Calculated properties

r²SCAN ΔSCF on r²SCAN+rVV10 geometries run on Ru(0001) surface with a 1/4 ML p(2×2) oxygen adlayer in hcp hollow sites, surface Ru atom (bonded to O and 9 Ru, and to Ru of the adsorbate; 1.1 Å below the adsorbate-free surface's top heavy atom; one of 3 alike) beside the adsorbed product of the step Ru(EtCp)2 → Ru(EtCp)* + EtCp*, surface coverage 0.99 nm⁻² (remark: its lab check passed, but had no case like this; the product may have lower forms) finished: Ru 3d5/2 core-level binding energy relative to E_F (calibrated against one experimental peak) = 280.17 eV, ΔBE(Ru 3d5/2) vs. the substrate peak = 0.17 eV, initial-state Ru 3d5/2 chemical shift referenced to the substrate signal = 0.20 eV, core-hole screening contribution to the Ru 3d5/2 BE shift relative to the substrate signal = -0.03 eV